compound	space group	system	functional	defect's donor level, below the conduction-band bottom [eV]	defect's deepest level, from the nearer band edge [eV]
Hf$_2$GeSiO$_8$	I$\bar{4}$	interstitial Ni ($\mathrm{Ni_{i}}$)	r²SCAN, against HSE06's band edges	2.13	2.82